Calculated properties

| Compound | Space group | Functional | Remark | Lowest optical phonon at the zone centre (negative if imaginary) [cm⁻¹] |
|---|---|---|---|---|
| AuPd2Pt | C2/m, #12 | EAM (force field) | - | 42.82 |
| NiMoNb2 | P4/mmm, #123 | DFT (PBEsol) | - | 123.9 |
| Ir5Fe | Cm, #8 | DFT (PBEsol) | - | 91.45 |
| Ta2SnSe4 | Imm2 | SevenNet-l3i5 (machine-learned potential) | - | 25.15 |
| CaYAgAl | F-43m | DFT (PBEsol) | - | 79.86 |
| Ga2PtMg6 | P-62m, #189 | PET-OMat-S (machine-learned potential) | - | 64.20 |
| MgZnSe2 | Pmc21 | PET-MAD-S 1.6 (machine-learned potential) | - | 52.63 |
| Al3CrLa3Ge2 | P-62m, #189 | DFT (PBEsol) | - | 99.23 |
| Zn6Cu2Mn | C2/m, #12 | PET-OMat-S (machine-learned potential) | not the ground state | 96.91 |
| LiRbGeF6 | P312, #149 | SevenNet-l3i5 (machine-learned potential) | - | 68.52 |
| TaGaBaO5 | C2/c, #15 | DFT (PBEsol) | - | 54.95 |
| ScY2Ge2 | P4/mbm, #127 | SevenNet-0 (machine-learned potential) | - | 83.36 |
| AgAu2RhSc4 | R-3m, #166 | DFT (PBEsol) | - | 48.26 |
| Fe4Pd4Ni | I4/mmm | DFT (PBEsol) | - | 103.9 |
| Al3As2Sb | P63mc, #186 | MACE-MPA-0+D3(BJ) (machine-learned potential) | - | 37.27 |
| Sn2GaAu2 | Cmc21, #36 | DFT (PBEsol) | - | 26.97 |